* the reaction Ni(EtCp)2(g) + 3 Al(N(CH3)2)3(g) → NiAl3(s) + 2 cyclo[C(CHCH3)CHCHCHCH](g) + 9 CH3NCH2(g) + 11/2 H2(g): ωB97M-V with measured sublimation enthalpies and rev-vdW-DF2's formation energy of the solid (remark: this method missed its lab check) change in enthalpy on reaction, ΔH, at 298 K 12.69 eV
* reaction 1/2 [RuF5]2(g) + 5/2 HCHO(g) → Ru(s) + 5/2 CO(g) + 5 HF(g): ωB97M(2) with measured sublimation enthalpies (remark: the same calculation in ωB97M-V missed its lab check) change in enthalpy on reaction, ΔH, at 298 K -4.51 eV